DFT results

According to DFT-r2SCAN, an O atom (neighbours Zn at 1.92 Å (which has 3 O), In at 2.07 Å (6 O), In at 2.14 Å (4 O); 2.65 Å from the defect) at an O vacancy with one H 2.2 Å away (charge -1; as H on metal; the missing O was bonded to 2 In and 1 Ga; the metals nearest to the vacant site are In at 1.4 Å, In at 1.9 Å, Ga at 2.9 Å, Zn at 3.0 Å and Ga at 3.1 Å) in low-density amorphous InGaZnO₄ (5.53 g/cm³) (remark: such values missed their lab check; a learned potential made the glass; it may ionize in a larger cell; metals trap two of the electrons, and in HSE06 such forms are almost never as stable as charge +1) has a C_Q(¹⁷O) of 4.34 MHz and a quadrupolar asymmetry of 0.37.
According to HSE06 on r²SCAN geometries, an O atom (bonded to 4 Zn; 3.12 Å from the defect) at interstitial H (charge -1; as a hydroxyl; nearest metals Zn at 2.5 Å, Zn at 2.6 Å, Zn at 2.7 Å, Zn at 2.8 Å and Zn at 2.9 Å) in amorphous Ga-Zn mixed oxide with a molar Ga-to-Zn ratio of 1:5 (remark: such values missed their lab check; a learned potential made the glass; metals trap two of the electrons, and in HSE06 such forms are almost never as stable as charge +1; includes a lasting rearrangement of the glass) has a C_Q(¹⁷O) of 2.05 MHz.
According to DFT-r2SCAN, an O atom (bonded to 3 Ga; 2.60 Å from the defect) at interstitial H (charge -1; as H on metal; nearest metals Ga at 1.6 Å, Zn at 2.4 Å, Ga at 2.8 Å, Zn at 2.9 Å and Ga at 3.0 Å) in amorphous phase of In-Ga-Zn-O with 1:4:1 cation stoichiometry (remark: such values missed their lab check; a learned potential made the glass; usually not the lowest form at this charge) has a C_Q(¹⁷O) of 4.55 MHz and a quadrupolar asymmetry of 0.40.
According to LAK on r²SCAN geometries, an O atom (bonded to 2 In and 2 Zn; 3.95 Å from the defect) at an O vacancy (charge +2; the missing O was bonded to 5 Zn; nearest metals Zn at 2.0 Å, Zn at 2.1 Å, Zn at 2.1 Å, Zn at 2.5 Å and Zn at 2.5 Å) in amorphous In-Zn mixed oxide with a molar In-to-Zn ratio of 1:2 (remark: such values missed their lab check; a learned potential made the glass; includes a lasting rearrangement of the glass) has a C_Q(¹⁷O) of 0.89 MHz.
At the LAK on r²SCAN geometries level, an O atom (bonded to 2 Ga and 1 Zn; 2.71 Å from the defect) at an O vacancy (charge +2; the missing O was bonded to 2 Ga and 1 Zn; nearest metals Ga at 2.0 Å, Zn at 2.1 Å, Zn at 2.7 Å, Ga at 3.2 Å and Ga at 3.2 Å) in amorphous phase of In-Ga-Zn-O with 2:3:1 cation stoichiometry (remark: such values missed their lab check; a learned potential made the glass; includes a lasting rearrangement of the glass) shows a C_Q(¹⁷O) of 4.53 MHz.
At the HSE06 on r²SCAN geometries level, an O atom (bonded to 2 In and 2 Zn; 2.52 Å from the defect) at an O vacancy holding one H (charge -1; as H on metal; the missing O was bonded to 1 In and 3 Zn; nearest metals Zn at 1.7 Å, In at 1.8 Å, Zn at 2.2 Å, Zn at 2.5 Å and Zn at 3.5 Å) in amorphous In-Ga-Zn oxide (In:Ga:Zn = 1:1:2) (remark: such values missed their lab check; a learned potential made the glass; it may ionize in a larger cell; metals trap two of the electrons, and in HSE06 such forms are almost never as stable as charge +1) shows a C_Q(¹⁷O) of 2.98 MHz.
According to r²SCAN with semicore states, an O atom (bonded to 2 In and 1 Ga at 1.82 to 2.15 Å) in amorphous In-Ga mixed oxide with a molar In-to-Ga ratio of 1:1 (defect-free, quenched sample 6) (remark: such values missed their lab check; a learned potential made the glass) has a C_Q(¹⁷O) of 5.20 MHz.
According to LAK on r²SCAN geometries, an O atom (bonded to 5 Zn; to 4 Zn without the defect; 3.60 Å from the defect) at interstitial H (charge -1; as a hydroxyl; nearest metals Zn at 2.5 Å, Zn at 2.5 Å, Zn at 2.5 Å, Zn at 2.6 Å and Zn at 3.1 Å) in amorphous In-Zn mixed oxide with a molar In-to-Zn ratio of 1:5 (remark: such values missed their lab check; a learned potential made the glass; it may ionize in a larger cell; metals trap two of the electrons, and in HSE06 such forms are almost never as stable as charge +1) has a C_Q(¹⁷O) of 2.49 MHz.
At the LAK on r²SCAN geometries level, an O atom (bonded to 3 Ga; 2.71 Å from the defect) at an O vacancy holding two H (charge 0; as two H on metals; the missing O was bonded to 2 Ga and 1 Zn; nearest metals Ga at 1.7 Å, Ga at 1.9 Å, Zn at 2.0 Å, Zn at 3.0 Å and Ga at 3.1 Å) in amorphous Ga-Zn mixed oxide with a molar Ga-to-Zn ratio of 2:1 (remark: such values missed their lab check; a learned potential made the glass) shows a C_Q(¹⁷O) of 4.91 MHz.
At the LAK on r²SCAN geometries level, an O atom (bonded to 3 Ga at 1.81 to 2.09 Å) in amorphous Ga2O3 (defect-free, quenched sample 8) (remark: such values missed their lab check; a learned potential made the glass) shows a C_Q(¹⁷O) of -5.21 MHz.
At the DFT-r2SCAN level, an O atom (bonded to 3 In and 1 Ga; 3.72 Å from the defect) at an O vacancy (charge +2; the missing O was bonded to 3 In; nearest metals In at 2.3 Å, In at 2.6 Å, Ga at 2.9 Å, In at 3.3 Å and Ga at 3.4 Å) in amorphous In-Ga oxide (In:Ga = 2:1) (remark: such values missed their lab check; a learned potential made the glass; the sign means little, as η is near 1) shows a C_Q(¹⁷O) of 3.15 MHz and a quadrupolar asymmetry of 0.95.
According to LAK on r²SCAN geometries, an O atom (bonded to 2 In and 2 Zn at 1.97 to 2.23 Å) in amorphous In-Zn mixed oxide with a molar In-to-Zn ratio of 2:1 (defect-free, quenched sample 3) (remark: such values missed their lab check; a learned potential made the glass) has a C_Q(¹⁷O) of -0.74 MHz.
According to LAK on r²SCAN geometries, an O atom (bonded to 2 Ga and 1 Zn; 2.29 Å from the defect) at interstitial H (charge -1; as a hydroxyl; nearest metals Ga at 2.2 Å, Zn at 2.5 Å, Ga at 2.5 Å, Ga at 2.7 Å and Ga at 3.1 Å) in amorphous Ga-Zn mixed oxide with a molar Ga-to-Zn ratio of 5:1 (remark: such values missed their lab check; a learned potential made the glass; metals trap two of the electrons; includes a lasting rearrangement of the glass) has a C_Q(¹⁷O) of 5.44 MHz.
At the LAK on r²SCAN geometries level, an O atom (bonded to 4 In; 3.31 Å from the defect) at an O vacancy (charge 0; the missing O was bonded to 4 In; nearest metals In at 1.5 Å, In at 2.2 Å, In at 2.2 Å, In at 2.5 Å and In at 3.7 Å) in amorphous In-Ga mixed oxide with a molar In-to-Ga ratio of 3:1 (remark: such values missed their lab check; a learned potential made the glass) shows a C_Q(¹⁷O) of -3.00 MHz.
At the r²SCAN with semicore states level, an O atom (bonded to 2 In and 2 Ga at 1.90 to 2.49 Å) in amorphous In-Ga oxide (In:Ga = 1:2) (defect-free, quenched sample 6) (remark: such values missed their lab check; a learned potential made the glass) shows a C_Q(¹⁷O) of -3.45 MHz.
At the DFT-r2SCAN level, an O atom (bonded to 2 In and 1 Ga; to 2 In and 2 Ga without the defect; 1.77 Å from the defect) at an O vacancy (charge +2; the missing O was bonded to 1 In and 2 Ga; nearest metals In at 1.9 Å, Ga at 2.2 Å, Ga at 2.7 Å, Ga at 3.4 Å and Ga at 3.5 Å) in amorphous phase of In-Ga-Zn-O with 3:2:1 cation stoichiometry (remark: such values missed their lab check; a learned potential made the glass; includes a lasting rearrangement of the glass) shows a C_Q(¹⁷O) of 4.20 MHz and a quadrupolar asymmetry of 0.56.
According to LAK on r²SCAN geometries, an O atom (bonded to 3 Ga at 1.83 to 1.88 Å) in amorphous In-Ga mixed oxide with a molar In-to-Ga ratio of 1:5 (defect-free, quenched sample 3) (remark: such values missed their lab check; a learned potential made the glass) has a C_Q(¹⁷O) of 5.50 MHz.
At the LAK on r²SCAN geometries level, an O atom (bonded to 1 In, 2 Ga and 1 Zn; 2.98 Å from the defect) at interstitial H (charge -1; as H on metal; nearest metals Ga at 1.5 Å, Zn at 2.3 Å, Ga at 3.1 Å, Ga at 3.2 Å and Ga at 3.2 Å) in amorphous phase of In-Ga-Zn-O with 1:2:1 cation stoichiometry (remark: such values missed their lab check; a learned potential made the glass; usually not the lowest form at this charge) shows a C_Q(¹⁷O) of 2.40 MHz.
At the HSE06 on r²SCAN geometries level, an O atom (bonded to 2 In and 1 Zn; 3.59 Å from the defect) at an O vacancy holding two H (charge +2; as one H on metal and a hydroxyl; the missing O was bonded to 3 In; nearest metals In at 2.0 Å, In at 2.3 Å, In at 2.7 Å, Zn at 2.8 Å and In at 3.5 Å) in amorphous In-Zn oxide (In:Zn = 5:1) (remark: such values missed their lab check; a learned potential made the glass) shows a C_Q(¹⁷O) of 3.89 MHz.
At the HSE06 on r²SCAN geometries level, an O atom (bonded to 3 In; 3.93 Å from the defect) at interstitial H (charge -1; as H on metal; nearest metals Zn at 1.7 Å, In at 1.9 Å, In at 2.2 Å, In at 2.8 Å and In at 3.2 Å) in amorphous phase of In-Ga-Zn-O with 3:1:2 cation stoichiometry (remark: such values missed their lab check; a learned potential made the glass; usually not the lowest form at this charge) shows a C_Q(¹⁷O) of 4.64 MHz.
At the DFT-r2SCAN level, an O atom (bonded to 4 Zn; 1.87 Å from the defect) at an O vacancy (charge +2; the missing O was bonded to 4 Zn; nearest metals Zn at 1.5 Å, Zn at 1.9 Å, Zn at 2.8 Å, Zn at 2.9 Å and Zn at 3.0 Å) in amorphous In-Zn mixed oxide with a molar In-to-Zn ratio of 1:3 (remark: such values missed their lab check; a learned potential made the glass; includes a lasting rearrangement of the glass) shows a C_Q(¹⁷O) of -2.37 MHz and a quadrupolar asymmetry of 0.18.
At the HSE06 on r²SCAN geometries level, an O atom (bonded to 4 In; 3.62 Å from the defect) at interstitial H (charge -1; as a hydroxyl; nearest metals In at 2.6 Å, In at 2.7 Å, In at 2.8 Å, In at 2.8 Å and In at 2.9 Å) in amorphous form of In₂O₃ (remark: such values missed their lab check; a learned potential made the glass; metals trap two of the electrons, and in HSE06 such forms are almost never as stable as charge +1; includes a lasting rearrangement of the glass) shows a C_Q(¹⁷O) of -1.95 MHz.
At the DFT-r2SCAN level, an O atom (bonded to 1 Ga and 2 Zn; 3.22 Å from the defect) at an O vacancy (charge 0; the missing O was bonded to 2 Ga and 1 Zn; nearest metals Ga at 1.2 Å, Ga at 1.7 Å, Zn at 2.7 Å, Ga at 3.1 Å and Zn at 3.3 Å) in amorphous Ga-Zn mixed oxide with a molar Ga-to-Zn ratio of 1:1 (remark: such values missed their lab check; a learned potential made the glass) shows a C_Q(¹⁷O) of 4.68 MHz and a quadrupolar asymmetry of 0.51.
According to HSE06 on r²SCAN geometries, an O atom (bonded to 3 In; 2.85 Å from the defect) at an O vacancy with one H 3.2 Å away (charge -1; as H on metal; the missing O was bonded to 2 In, 1 Ga and 1 Zn; the metals nearest to the vacant site are Ga at 1.5 Å, In at 1.9 Å, In at 2.1 Å, Ga at 3.7 Å and In at 3.8 Å) in amorphous phase of In-Ga-Zn-O with 4:1:1 cation stoichiometry (remark: such values missed their lab check; a learned potential made the glass; it may ionize in a larger cell; metals trap two of the electrons, and in HSE06 such forms are almost never as stable as charge +1; includes a lasting rearrangement of the glass) has a C_Q(¹⁷O) of 4.64 MHz.